orthorhombic Ag1 Mo1 (space group Cmmm), -1% biaxial strain parallel to (100)
functional: MACE-MPA-0 (machine-learned potential)
E_strain: 0.566 meV atom⁻¹
mean in-plane stress σ_∥ (positive = tensile): -0.553 GPa

monoclinic Hf1 O8 Si3 (space group C2/m), shear strain of +1.5% between the [010] and [100] directions
functional: GGA-PBE
E_strain: 1.107 meV atom⁻¹
σ_shear: 2.603 GPa

cubic O6 Sr2 Ti1 Zr1 (space group Fm-3m), +2% uniaxial strain parallel to [111]
functional: PET-OMat-S (machine-learned potential)
E_strain: 3.378 meV atom⁻¹
uniaxial stress σ (positive in tension): 3.992 GPa

monoclinic Cu4 Ni3 (space group C2/m), +1.5% uniaxial strain parallel to [010]
functional: PET-OMat-S (machine-learned potential)
E_strain: 1.317 meV atom⁻¹
uniaxial stress σ (positive in tension): 2.383 GPa

monoclinic ordered In0.625Ga0.375Te (space group C2), shear strain of +0.75% between the [100] and [010] directions
functional: PET-OMAD-S (machine-learned potential)
E_strain: 0.083 meV atom⁻¹
σ_shear: 0.127 GPa

Al2PSb (space group P-4m2), +2.4% uniaxial strain along [100]
functional: GGA-PBE
E_strain: 4.087 meV atom⁻¹
uniaxial stress σ (positive in tension): 2.206 GPa

GeSi3 (space group P-4m2), -4.5% biaxial strain in the (001) plane
functional: GFN1-xTB (tight binding)
E_strain: 39.19 meV atom⁻¹
mean in-plane stress σ_∥ (positive = tensile): -6.524 GPa

rock salt sodium fluoride, -2% biaxial strain parallel to (001)
functional: MACE-MPA-0 (machine-learned potential)
E_strain: 2.995 meV atom⁻¹
mean in-plane stress σ_∥ (positive = tensile): -1.867 GPa

tetragonal Hf1 Sb2 Sr1 Te2 (space group P4mm), -1.5% biaxial strain parallel to (100)
functional: GGA-PBEsol
remark: doubtful
E_strain: 2.685 meV atom⁻¹

α-CsCl (space group Pm-3m), +1.5% biaxial strain in the (110) plane
functional: r²SCAN
E_strain: 1.502 meV atom⁻¹
mean in-plane stress σ_∥ (positive = tensile): 0.482 GPa

fcc aluminum, +2% biaxial strain parallel to (001)
functional: r²SCAN
remark: doubtful
E_strain: 8.319 meV atom⁻¹

cubic Co1 Ni3 Si8 (space group Pm-3m), shear strain of +2.25% between the [001] and [110] directions
functional: SevenNet-0 (machine-learned potential)
E_strain: 0.610 meV atom⁻¹
σ_shear: 0.686 GPa

KCu4As2 (space group R-3m), +1.5% biaxial strain in the (0001) plane
functional: PET-OMAD-S (machine-learned potential)
E_strain: 4.494 meV atom⁻¹
mean in-plane stress σ_∥ (positive = tensile): 2.663 GPa

tetragonal V4 Zn5 (space group I4/mmm), -1.6% biaxial strain parallel to (001)
functional: MACE-MPA-0 (machine-learned potential)
E_strain: 2.193 meV atom⁻¹
mean in-plane stress σ_∥ (positive = tensile): -1.547 GPa

cesium silver antimony chloride double perovskite, +3% biaxial strain parallel to (001)
functional: GGA-PBEsol
E_strain: 6.756 meV atom⁻¹
mean in-plane stress σ_∥ (positive = tensile): 1.161 GPa

monoclinic Al1 B1 N1 Sb1 (space group Cm), -2.25% axial strain along [010] at fixed cross-section
functional: SevenNet-0 (machine-learned potential)
E_strain: 4.641 meV atom⁻¹
uniaxial stress σ (positive in tension): -4.133 GPa